Computed values

Task: estimate the DFT-LDA result for the (110) surface of Y4RuCu3 (P4/mmm) (9.6 Å film).
Answer: work function Φ 2.91 eV